Computed values

Fe2Pt8Ga (space group C2/m) was studied in r²SCAN, where its n(Ga 4p) per atom summed over filled states equals 2.3 and its Ga 4p-band center vs. EF (occupied states) equals -4.75 eV.
Mn(PO4)F (space group P-1) was studied in r2SCAN+U, where its n(Mn 3d) per atom summed over filled states equals 4.7, its centre of gravity of the occupied Mn 3d states with respect to the top of the valence band equals -4.49 eV, its n(P 3p) per atom summed over filled states equals 1.0, its centre of gravity of the occupied P 3p states with respect to the top of the valence band equals -5.12 eV, its n(O 2p) per atom summed over filled states equals 5.0 and its centre of gravity of the occupied O 2p states with respect to the top of the valence band equals -2.87 eV.
Within r²SCAN, BaSr4Co2N4 (space group P4/ncc) is found to have a magnitude of e²qQ/h at the Sr site of 52.9 MHz, a Sr NQR frequency ν_NQR (highest line) of 8.62 MHz, a Co-site Vzz of -4.09 ×10²¹ V/m², a ηQ(Co) of 0.71, a magnitude of e²qQ/h at the Co site of 41.5 MHz and a Co NQR frequency ν_NQR (highest line) of 8.43 MHz.
BaMgSbF (space group P4/nmm) was studied in r2SCAN+rVV10 shifted to the HSE06 gap, where its refractive index perpendicular to the c axis at 589 nm equals 3.00 and its refractive index along the c axis at 589 nm equals 2.82.